Compound, Symmetry, System, Method, Result
ordered ZrIn₀.₅Al₀.₅, P4/mmm, "Si-on-Al substitution, 1/8 substitution", DFT (r2SCAN), cell parameter a 3.074 Å; cell length c 8.657 Å; avg. dopant–NN distance (12 neighbors) 2.987 Å; per-atom volume change ΔV/V0 -0.588 %
Hf₃ZrCo₄Ni₄In₄, P4̄3m, -, SevenNet-l3i5 (machine-learned potential), bulk modulus B 148 GPa